DFT results

compound & symmetry & system & theory & Bader charge of Al (ground state) [e] & change in the Bader charge of Al (from the perfect crystal) [e] \\
\hline
alpha-Al2O3 & R-3c & Sn on Al's site, charge +1, atom: Al with 6 O at 1.83 to 2.04 Å, 2.8 Å from the defect & r2SCAN meta-GGA & 2.51 & 0.00 \\